First-principles data

formula	symmetry	system	method	remark	work function [eV]
Pt3Cu2In	Cmmm	(010) surface, 6.0 Å film	PBEsol	-	4.96
Pd3MnMg2	P-3m1, trigonal	(10-10) face, 7.6 Å thick	HSE06	not the ground state	3.83
FeAs	-	slab cut parallel to the (001) plane, ≈9 Å thick, As → Sb substitution at the outermost As sites	r2SCAN	doubtful	4.86
AlZn2Cu	Pmmn, orthorhombic	(100) face, 4.3 Å thick	r2SCAN	doubtful	4.49
In2Au2Sn	P21/m	(010) surface, 9.4 Å film	r2SCAN	-	4.43
NbGeTe4	Cmc21, orthorhombic	2D sheet, 2-layer-thick film	r2SCAN	-	4.59
MoTi4	P21/m, monoclinic	(010) face, 8.7 Å thick	HSE06	-	4.23
Au3Ag6In2	-	(001) film, about 10 Å thick (on the ordered crystal's own axes), with Co for the outermost Ag	HSE06	doubtful	4.14
CuI2Br	P21/m, monoclinic	(010) face, 11.9 Å thick	r2SCAN	doubtful: a missing or small moment may come from starting with too little spin, or none	6.63
Rh4TiZr3	P4/mmm, tetragonal	(110) face, 11.0 Å thick	r2SCAN+SOC	-	4.00
RuV2	P-3m1, trigonal	(11-20) face, 10.3 Å thick	HSE12s	-	4.47
GaAuZr	Pnma, orthorhombic	(110) face, 5.2 Å thick	r2SCAN	-	4.35